Computed values

Q: What does GFN1-xTB (tight binding) give for zinc-blende GaAs?
A: The bulk modulus B$_0$ is 56 GPa.
In the lab, it shows a bulk modulus of 75 GPa (cubic).

Task: estimate the GFN1-xTB (tight binding) result for Al$_4$P$_2$AsSb in No. 8 (at the lattice parameters of Ga$_4$P$_2$AsSb).
Answer: bulk modulus B$_0$ 43 GPa